Computed values

Sr$_4$RhAg(110) (C2/c), thickness t = 14.3 Å
functional: N12
theoretical band-gap energy: 0.00 eV

BiSO$_3$F(010) (P2$_1$/m), thickness t = 14.2 Å
functional: HSE06
theoretical band-gap energy: 4.29 eV

SrHfP$_2$(11$\bar{2}$0) (R3m), thickness t = 11.5 Å
functional: HSE06
theoretical band-gap energy: 0.41 eV

Ti$_2$TaMn(110) (P4/mmm), thickness t = 8.4 Å
functional: HSE06
theoretical band-gap energy: 0.00 eV

ordered GaP$_{0.6}$Sb$_{0.4}$(010) (Imm2), thickness t = 10.1 Å
functional: MS-B86bl
theoretical band-gap energy: 0.63 eV

MnAu$_3$ (I4/mmm)
functional: PBEsol+DMFT
theoretical band-gap energy: 0.00 eV

Y$_3$Sc$_7$(010) (C2/m), thickness t = 7.0 Å
functional: r²SCAN
theoretical band-gap energy: 0.00 eV

PdAu$_2$Sn$_6$, (100)-oriented film, thickness: approx. 10 Å, indexing: ordered cell
functional: TASK
theoretical band-gap energy: 0.00 eV

Cu$_8$Si(101) (I4/mmm), thickness t = 13.1 Å
functional: HSE06
theoretical band-gap energy: 0.00 eV

CsBiSTe (R3m), (11-20) surface, 6.5 Å film
functional: HSE06
theoretical band-gap energy: 1.89 eV

VNiGe(010) (P2$_1$/m), thickness t = 10.1 Å
functional: r²SCAN
theoretical band-gap energy: 0.00 eV

MoO$_2$ (Fm$\bar{3}$m)
functional: PBEsol
theoretical band-gap energy: 0.21 eV